First-principles data

formula	space group	functional	result
Ba2YCu3O7	Pmmm	r2SCAN	electronic DOS at the Fermi energy 0.19 per eV per atom
Cs2NaCoH6	No. 164	r2SCAN	electric field gradient Vzz at H 0.94 ×10²¹ V/m²; electric field gradient asymmetry η at the hydrogen nucleus 0.16; magnitude of CQ(H) 0.065 MHz; H NQR frequency ν_NQR (highest line) 0.051 MHz
In2S3	C2/m	r²SCAN+rVV10	electron effective mass 0.22 m_e
ordered SrIn0.2Ga0.8	No. 123	r2SCAN	volume scaling exponent of the magnetic moment 5.14; bulk modulus (K) 28.5 GPa
Y5SnSe5	C2/m	r²SCAN+rVV10	cell volume per atom 27.0 Å3/atom
TaNbNi2B2	Amm2	r2SCAN	imaginary dielectric function ε2 (interband only) at 3 eV 20; imaginary dielectric function ε2 (interband only) at 5 eV 10
Ba2Pt3CuSi4	No. 115	r2SCAN	cell volume per atom 19.5 Å3/atom
Ba7Al4Ge9	Fmm2	r2SCAN	Ba 5d partial density of states at the Fermi level per eV per Ba atom 0.50; Al 3p partial density of states at the Fermi level per eV per Al atom 0.21; Ge 4s partial density of states at the Fermi level per eV per Ge atom 0.039; Ge 4p partial density of states at the Fermi level per eV per Ge atom 0.23